[PBEsol] YAl2N3 in Cmcm (remark: doubtful: it includes the strain energy of another functional's geometry): formation energy = -1.22 eV per atom
[PBE+rVV10L] 1T-tin diselenide in No. 164, at a pressure of 8 GPa (remark: without LO-TO splitting): highest zone-center phonon frequency = 242 cm⁻¹
[PBE] Al1 Ga2 O6 Sc1 in No. 146, sheared by +1.2% between the [11-20] and [1-100] axes: mean distance to the nearest neighbour = 1.940 Å, shortest distance from Sc to its first shell of neighbours = 2.042 Å, longest distance from Sc to its first shell of neighbours = 2.209 Å
[PBEsol] NaCsClI in P4/mmm: lattice constant a = 5.132 Å, lattice constant c = 6.481 Å, density = 3.096 g/cm³, mean distance to the nearest neighbour = 3.241 Å